First-principles data

compound, space group, case, experiment, method, remark, result
chalcopyrite-type CuPN₂, -, "substitutional vanadium impurity at the P site, 1 of 10 replaced", -, HSEsol, -, computed width of the largest electronic gap close to E_F 2.176 eV; computed energy of the lowest unoccupied state relative to the highest occupied state 2.176 eV
monoclinic In₅Ga₂P₄As₃, "Cm, No. 8", "neutral P vacancy (site 4 of 4), 42 atoms per supercell, pure elements as reference", -, r²SCAN, -, energy of formation 2.98 eV
rhombohedral ordered Ba₃.₅Sr₀.₅IrS₆, "R32, No. 155", -, -, PBEsol, -, E_f -1.64 eV atom⁻¹
triclinic ordered Hg₀.₂Zn₀.₅Cd₀.₃S₀.₂Te₀.₈, "P1, No. 1", -, -, r²SCANh, -, computed bandgap energy 1.60 eV
hexagonal Mg-La-Ag compound MgLaAg₂, "P6₃/mmc, No. 194", "substitutional In impurity at the Ag site, 1 of 16 replaced", -, r²SCAN, -, "near-Fermi-level density of states (DOS, window half-width ≈ 0.4 eV) 0.671 states/eV per atom"
cubic Ti-Mn-Ir-Sn compound TiMnIrSn, "F4̄3m, No. 216", -, -, MGGAC, -, hole effective mass (harmonic mean over directions) 0.419 m_e
trigonal Ca-Mg-Y compound Ca₃Mg₄Y₂, "P3̄m1, No. 164", -, -, LDA, doubtful: it includes the strain energy of another functional's geometry, E_f -0.01 eV atom⁻¹
tetragonal beryllium cadmium telluride Be₄CdTe₅, "I4̄m2, No. 119", "(100)-oriented surface, 6.1 Å thin film", -, HISS+SOC, -, CBM depth below vacuum 3.93 eV
monoclinic nickel platinum bismuth oxide NiPtBi₂O₈, "P2/m, No. 10", -, -, r²SCAN, -, unit-cell parameter a 4.661 Å; b lattice parameter 6.610 Å; lattice constant c 4.700 Å
Ti-Nb-In compound Ti₂Nb₂In, -, "(010) slab, about 11 Å thick, orientation given in the ordered crystal's axes, with gallium in place of the outermost indium", -, HSE06, -, computed bandgap energy 0.00 eV
monoclinic scandium lead bismuth oxide ScPb₂BiO₆, "P2₁/c, No. 14", "(010)-oriented surface, 5.8 Å thin film", -, r²SCAN+rVV10, -, CBM depth below vacuum 3.68 eV
Cr3Si-type Nb₃Al, -, "substitutional Fe impurity at the Nb site, 1 of 24 replaced", -, r²SCAN, -, unit-cell parameter a 5.155 Å; average of the 14 shortest interatomic distances from the doping site 2.959 Å; relative change in volume per atom -1.584 %
rhombohedral HoOF, -, -, -, HSEsol, -, computed bandgap energy 6.14 eV
TiMoS4, Cm, "sheet, 1 layer", -, rev-vdW-DF2, -, valence band maximum below the vacuum level 6.39 eV
rhombohedral La-Pt-Pd-In compound LaPtPdIn, "R3m, No. 160", -, -, PET-OMat-S (machine-learned potential), -, lowest zone-center optical phonon frequency (negative if imaginary) 69.15 cm-1
4H-SiC, -, -, "band gap 3.23 eV (4H, indirect)", HSE06, -, computed width of the largest electronic gap close to E_F 3.169 eV; computed energy of the lowest unoccupied state relative to the highest occupied state 3.169 eV
tetragonal scandium silicide Sc₃Si₂, "P4/mbm, No. 127", "substitutional Ni impurity at the Si site, 1 of 12 replaced", -, r²SCAN+rVV10, -, "near-Fermi-level density of states (DOS, window half-width ≈ 0.4 eV) 0.792 states/eV per atom"
tetragonal iron antimonide Fe₅Sb₄, "I4/m, No. 87", -, -, r²SCAN, -, net magnetization 1.24 μ_B/atom
hexagonal Mo-Ru compound Mo₃Ru₅, "P6̄m2, No. 187", "(112̄0)-oriented surface, 6.8 Å thin film", -, HSE06, -, electron work function 4.22 eV
rhombohedral silver chromium telluride AgCrTe₂, "R3̄m, No. 166", "(112̄0)-oriented surface, 7.9 Å thin film", -, MGGAC, -, net magnetization 0.75 μ_B/atom
hexagonal Ti₄AlCN₂, "P6₃/mmc, No. 194", -, -, LDA, -, "near-Fermi-level density of states (DOS, window half-width ≈ 0.4 eV) 0.429 states/eV per atom"
monoclinic SrPb₂O₂Cl₂, "C2/m, No. 12", "neutral O vacancy, 28 atoms per supercell, pure elements as reference", -, MACE-MPA-0 (machine-learned potential), doubtful: it includes the strain energy of another functional's geometry, energy of formation 4.13 eV
Ru2PtCuAl2, Cmmm, "(100) surface, 8.3 Å film", -, HISS+SOC, -, electron work function 4.78 eV
tetragonal Ba₂HfS₂Se₂, "I4/mmm, No. 139", "(100)-oriented surface, 4.9 Å thin film", -, HSE06, -, computed minimum direct band gap 2.739 eV
tetragonal Pt-Au-Ag compound PtAu₄Ag₄, "I4/mmm, No. 139", "(100)-oriented surface, 8.5 Å thin film", -, HSE06, doubtful: it includes the strain energy of another functional's geometry, surface energy 1.00 J/m2
orthorhombic cadmium mercury zinc selenide CdHg₂Zn₃Se₆, "Pmm2, No. 25", -, -, Stillinger-Weber (force field), -, volume 25.3 A^3/atom
trigonal HfPd₃Te₇Se, "P3m1, No. 156", -, -, rVV10, -, "near-Fermi-level density of states (DOS, window half-width ≈ 0.4 eV) 0.481 states/eV per atom"
BaPdSn, P213, "neutral Pd vacancy, 24-atom cell, from the pure elements", -, PBEsol, -, energy of formation 1.11 eV
Mn3N2, R-3c, "(0001) surface, 9.1 Å film", -, AM05, -, net magnetization 1.11 μ_B/atom
tetragonal Ba-In-Ga compound BaIn₄Ga₃, "P4/mmm, No. 123", -, -, vdW-DF3-opt1, -, "near-Fermi-level density of states (DOS, window half-width ≈ 0.4 eV) 0.354 states/eV per atom"
orthorhombic cadmium zinc sulfide Cd₂ZnS₃, "Pmn2₁, No. 31", "neutral Zn-on-Cd antisite (site 2 of 2), 24 atoms per supercell, pure elements as reference", -, PBEsol, -, energy of formation -0.27 eV
HfZrSe3Te, Pm, "neutral Te vacancy (next to 2 Hf and 1 Zr), 24-atom cell, from the pure elements", -, PET-OMat-S+D3(BJ) (machine-learned potential), -, energy of formation 2.81 eV